Simulation summary

Formula  System  Theory  Remark  Result
amorphous In-Ga-Zn oxide (In:Ga:Zn = 1:3:2)  O atom (bonded to 3 Ga and 1 Zn; 3.32 Å from the defect) at an O vacancy (charge 0; the missing O was bonded to 3 Ga; nearest metals Ga at 1.4 Å, Ga at 1.6 Å, Ga at 3.3 Å, Zn at 3.3 Å and Zn at 3.3 Å)  HSE06 on r2SCAN geometries  such values missed their lab check; a learned potential made the glass  quadrupole coupling C_Q of ¹⁷O -3.31 MHz
a-InGaZnO4 obtained at a quenching rate of 3 K ps⁻¹  O atom (bonded to 2 In and 1 Ga; 2.67 Å from the defect) at interstitial H (charge -1; as a hydroxyl; nearest metals Zn at 2.3 Å, Ga at 2.3 Å, In at 2.5 Å, Ga at 2.8 Å and In at 2.8 Å)  LAK on r2SCAN geometries  such values missed their lab check; a learned potential made the glass; it may ionize in a larger cell; metals trap two of the electrons, and in HSE06 such forms are almost never as stable as charge +1  quadrupole coupling C_Q of ¹⁷O 4.75 MHz
a-InGaZnO (In:Ga:Zn = 5:1:6)  O atom (neighbours Zn at 1.97 Å (which has 4 O), Zn at 2.04 Å (4 O), In at 2.13 Å (4 O), In at 2.27 Å (6 O); 2.62 Å from the defect) at an O vacancy holding one H (charge +1; as H on metal; the missing O was bonded to 1 In, 1 Ga and 1 Zn; nearest metals Ga at 1.8 Å, In at 2.0 Å, Zn at 2.8 Å, In at 3.4 Å and Zn at 3.7 Å)  HSE06 on r2SCAN geometries  such values missed their lab check; a learned potential made the glass  quadrupole coupling C_Q of ¹⁷O 2.86 MHz; field-gradient asymmetry η 0.68
amorphous GaZnO_x (Ga/Zn = 5/1)  O atom (bonded to 3 Ga; 2.96 Å from the defect) at interstitial H (charge +1; as a hydroxyl; nearest metals Ga at 2.4 Å, Ga at 2.6 Å, Ga at 2.6 Å, Ga at 2.8 Å and Ga at 3.4 Å)  HSE06 on r2SCAN geometries  such values missed their lab check; a learned potential made the glass; includes a lasting rearrangement of the glass  quadrupole coupling C_Q of ¹⁷O 4.81 MHz
amorphous InGaO_x (In/Ga = 3/1)  O atom (bonded to 3 In at 2.05 to 2.22 Å), defect-free, melt-quenched sample 4  HSE06 on r2SCAN geometries  such values missed their lab check; a learned potential made the glass  quadrupole coupling C_Q of ¹⁷O 6.30 MHz
a-InGaZnO (In:Ga:Zn = 4:2:3)  O atom (bonded to 2 In and 1 Ga; 3.55 Å from the defect) at an O vacancy (charge +2; the missing O was bonded to 1 In, 1 Ga and 2 Zn; nearest metals Zn at 2.3 Å, Zn at 2.3 Å, Ga at 2.9 Å, Ga at 3.2 Å and In at 3.7 Å)  DFT (r2SCAN)  such values missed their lab check; a learned potential made the glass; includes a lasting rearrangement of the glass  quadrupole coupling C_Q of ¹⁷O 5.87 MHz; field-gradient asymmetry η 0.69
a-InGaZnO (In:Ga:Zn = 3:1:2)  O atom (bonded to 3 In and 1 Ga; 2.80 Å from the defect) at an O vacancy holding one H (charge +1; as H on metal; the missing O was bonded to 2 In, 1 Ga and 1 Zn; nearest metals In at 2.0 Å, In at 2.2 Å, Ga at 2.3 Å, Zn at 2.9 Å and Ga at 3.3 Å)  LAK on r2SCAN geometries  such values missed their lab check; a learned potential made the glass  quadrupole coupling C_Q of ¹⁷O -2.62 MHz
glassy In2O3  O atom (bonded to 4 In at 2.10 to 2.31 Å), defect-free, melt-quenched sample 4  HSE06 on r2SCAN geometries  such values missed their lab check; a learned potential made the glass  quadrupole coupling C_Q of ¹⁷O 1.15 MHz